hydroxylated α-cristobalite SiO2(101) (single silanols, 4.9 OH/nm²), band of the O-H stretch of weakly hydrogen-bonded OH bonded to Si (the lower in wavenumber of 2 such; one mode per cell) at the reacting site before the step O-HfBr3* + H → O-HfBr2* + HBr (earlier: HfBr4 binds at O-H and loses Br as HBr), A_cell = 1.6 nm² by r2SCAN+rVV10 => average length of the stretching bonds 0.969 Å, bond-projected interatomic force constant in Cartesian coordinates 45.1 eV/Å², d(H···Br) 2.40 Å
Si(100)-(2×1) surface made up of H–Si–Si–OH dimers with all OH groups on one side of the row, band of the symmetric Hf-Cl stretch of Cl bonded to Hf (mixed with the motion of the slab's own bonds; one mode per cell) at the reacting site after the step O-H* + O-HfCl3* → (O)2HfCl2* + HCl (earlier: HfCl4 binds at O-H and loses Cl as HCl), A_cell = 1.2 nm² by rev-vdW-DF2 (remark: the product may have lower forms) => average length of the stretching bonds 2.342 Å